We ran HSE on Be₂Ge₃As₂Te (space group P-4m2) and found that its calculated band gap is 1.16 eV.

We ran HSE on In₃TaS₄ (space group I-43m) and found that its calculated least direct gap is 2.83 eV, its density is 4.79 g/cm³ and its energy above competing phases is 188 meV/atom.

When zinc metal (space group R-3m) is calculated with r2SCAN+rVV10, the density is 7.62 g/cm³, the energy above competing phases is 8 meV/atom, the cohesive energy is 1.68 eV/atom and the states at Fermi level is 0.19 per eV per atom. In experiments on Zn (P63/mmc), the density is 7.13 g/cm³ (at STP) and the cohesive energy is 130.4 kJ/mol (atomisation enthalpy at 298 K, vapor pressure).

When Sc2VTe3 (space group P63/mcm) is calculated with r2SCAN+rVV10, the formation energy is -1.09 eV/atom.